First-principles data

TaC [Fm-3m, #225], Ta-site Pd by PBEsol on r²SCAN geometries (remark: not checked against measurements) -> Pd impurity formation energy, referenced to bulk Pd and bulk Ta 4.80 eV
PtAl2 [Fm-3m, #225], Al-site Bi, Δμi ≤ 0 and vacancy E_f ≥ 0 as the only bounds on the rich limits, no limits from other compounds by r2SCAN meta-GGA (remark: not checked against measurements) -> heat of solution of bulk bismuth at the Pt-rich limit 0.55 eV, heat of solution of bulk bismuth at the Al-rich limit 2.00 eV
ZrC [Fm-3m, #225], C-site Rh, Δμi ≤ 0 and vacancy E_f ≥ 0 as the only bounds on the rich limits, no limits from other compounds by PBEsol on r²SCAN geometries (remark: not checked against measurements) -> heat of solution of bulk rhodium at the Zr-rich limit 3.46 eV, heat of solution of bulk rhodium at the C-rich limit 4.42 eV
amorphous Sc2O3, one Kr atom, at one cell's lowest site, centred 0.6 Å from the nearest atom of the undisturbed glass, closest contact Kr to Sc 2.86 Å by PBE0-D3(BJ) on r²SCAN+rVV10 geometries (remark: not checked against measurements; a learned potential made the glass; bonds of the glass change) -> solution energy (relative to the free gas, negative if bound) 1.20 eV